Computed values

- Nb2W2Mo(110) surface (#42), 7.8 Å film: DFT-PBEsol surface energy 3.32 J/m2
- BaMo2F8(010) surface (#71), 8.3 Å film: hybrid DFT (HSE06) (remark: not the ground state) surface energy 0.06 J/m2
- Ru3PtNi2(100) surface (#51), 3.7 Å film: DFT-PBEsol surface energy 2.70 J/m2
- ZnSe(010) surface (#59), 12.3 Å film: DFT (r2SCAN) surface energy 0.23 J/m2 [observed: ZnSe (F-43m): surface energy 0.6 J/m² ((110) face, fracture energy, fracture experiments)]